Simulation summary

Crystal  Space group  Functional  Remark  X-ray absorption cross section at the first maximum of the oxygen K edge from the Bethe–Salpeter equation [Mb]
aluminium oxyfluoride  Pnma  the Bethe-Salpeter equation for an X-ray absorption spectrum (on r²SCAN's bands)  at one of O's 2 sites  1.86
Bi$_2$Ba$_5$O$_2$  P4/mmm  the Bethe-Salpeter equation for an X-ray absorption spectrum (on r²SCAN's bands)  -  1.91
YAlO3  Pnma  the Bethe-Salpeter equation for an X-ray absorption spectrum (on r²SCAN's bands)  at one of O's 2 sites  1.57
InBa$_2$O$_3$Cl  P4/nmm  the Bethe-Salpeter equation for an X-ray absorption spectrum (on r²SCAN's bands)  at one of O's 2 sites  1.55